| compound | symmetry | theory | room-temperature resistivity [micro-ohm cm] |
|---|---|---|---|
| Os6WHf2Sc3 | P-3m1 | r²SCAN | 4.6 |
| NiMg | P4/mmm | r²SCAN | 4.3 |